DFT results

crystal; symmetry; theory; onset of direct absorption at 1 per μm [eV]; calculated onset above band gap [eV]; onset of direct absorption at 10 per μm [eV]; direct absorption at 589 nm [per μm]; efficiency of an ideal solar cell 0.5 μm thick by direct absorption [%]
Sb3O4F; Cc; r2SCAN shifted to the HSE06 gap; 3.81; 0.16; 4.37; 0.00; 0.2
NaPb2GaBr6; R3; r2SCAN+rVV10 shifted to the HSE06 gap; 3.41; 0.24; 3.57; 0.00; 1.5
AgC2N2H4S; P-1; r2SCAN+rVV10 shifted to the HSE06 gap; 4.43; 0.12; 4.85; 0.00; 0.0
ordered Cs1.5Na0.5HgCl4; P-3m1; r2SCAN+rVV10 shifted to the HSE06 gap; 4.19; 0.01; 4.70; 0.00; 0.0